Calculated properties

formula	symmetry	case	theory	result	expt.
trigonal Mg2GeO4	#164	-	SevenNet-l3i5 (machine-learned potential)	softest optical mode frequency at q = 0 (negative if unstable) 118.7 cm^-1	-
orthorhombic TiTaNi2Si2	#38	-	HSE06	softest optical mode frequency at q = 0 (negative if unstable) 78.73 cm^-1	-
CaF2-type NiSi2	-	+2% (001) biaxial strain	PBEsol	softest optical mode frequency at q = 0 (negative if unstable) 298.2 cm^-1; e-ph resistivity at 300 K (I ∥ ab) 10.53 μΩ-cm; ρc (phonon-limited, 300 K) 11.71 μΩ-cm; total EPC strength λ 0.271; electronic MFP λe (T = 300 K) 13.37 nm	unstrained NiSi2 (Fm-3m): resistivity = 50 μΩ cm
Li2ThSnSe4	P2/m	-3% biaxial strain in the (001) plane	r2SCAN	softest optical mode frequency at q = 0 (negative if unstable) 34.68 cm^-1	-
trigonal InGa5P4As2	#156	at the lattice parameters of InAl5P4As2	PET-OMat-S (machine-learned potential)	softest optical mode frequency at q = 0 (negative if unstable) 34.91 cm^-1	-
tetragonal NbRuCo2	#123	+1.5% [001]/[110] shear strain	HSE06	softest optical mode frequency at q = 0 (negative if unstable) 178.1 cm^-1	-
trigonal KAgHfF6	#149	-	PBEsol	softest optical mode frequency at q = 0 (negative if unstable) 22.55 cm^-1; mean high-frequency relative permittivity 2.136; directionally averaged long-wavelength refractive index 1.461; Δn (ne − no) -0.081	-
cubic ordered Y3Sn0.5Ge0.5C	#225	-	r2SCAN	softest optical mode frequency at q = 0 (negative if unstable) 45.42 cm^-1	-
cubic ZrCoNi4	#216	under 2.5 GPa	HSE06	softest optical mode frequency at q = 0 (negative if unstable) 128.3 cm^-1	-
rhombohedral TiNbC2	#160	at the lattice parameters of TiCrC2	HSE06	softest optical mode frequency at q = 0 (negative if unstable) 272.3 cm^-1	-
BAl6P6As	R3m	-	r2SCAN	softest optical mode frequency at q = 0 (negative if unstable) 54.12 cm^-1	-
trigonal NaGeO6I	#149	-2% (0001) biaxial strain	PBEsol	softest optical mode frequency at q = 0 (negative if unstable) 151.5 cm^-1	-